Simulation summary

| formula | symmetry | system | method | remark | result |
|---|---|---|---|---|---|
| In5Sn | R32 | neutral In vacancy (next to 10 In and 2 Sn), 24-atom cell, Sn-rich | OFR2 | doubtful: it includes the strain energy of another functional's geometry | formation energy E_f 0.31 eV |
| TiMnPtAl | No. 216 | - | PBEsol | - | shear modulus (VRH average) 109.2 GPa; modulus of elasticity (Hill average) 279.3 GPa; elastic constant C11 354.0 GPa; elastic constant C12 138.9 GPa; elastic constant C44 110.3 GPa |
| Rb3AuI2(100) | No. 139 | 7.6 Å film | SOGGA | - | VBM depth below vacuum 4.62 eV |
| MgY4Zn2Al(10-10) | No. 166 | 4.4 Å film | r²SCAN | - | specific surface energy 1.18 J/m² |
| Y3Sc4InN8 | Cm | neutral Sc-on-Y antisite (site 1 of 3), 32-atom cell, from the pure elements | optB86b-vdW | doubtful: it includes the strain energy of another functional's geometry | formation energy E_f -0.36 eV |
| BaSrMgPd(11-20) | No. 160 | 4.6 Å film | r2SCAN+SOC | - | average DOS within approximately ±0.2 eV of the Fermi level 0.497 states/eV per atom |
| Ru3Co3Ni2Al4(100) | No. 10 | 6.1 Å film | SevenNet-l3i5 (machine-learned potential) | - | specific surface energy 2.34 J/m² |
| SnPb5SeTeS4 | No. 6 | - | PBEsol | - | E_form -0.47 eV atom⁻¹ |
| K2PtBr4 | No. 123 | S at the Br position (S_Br), 1 in 16 | HSE06 | - | theoretical largest energy gap near the Fermi level 1.530 eV; theoretical gap between the highest occupied and lowest unoccupied levels 1.530 eV; total spin moment ms of the cell 1 μ_B |
| Cs2TlMnCl6 | No. 225 | - | r²SCAN | - | lattice parameter along the a axis 10.69 Å |
| Sc2TaBC | C2 | - | r²SCAN | - | bulk elastic modulus 124 GPa |
| AsSeCl | No. 156 | - | PET-OMAD-S+D3(BJ) (machine-learned potential) | - | bulk elastic modulus 36 GPa |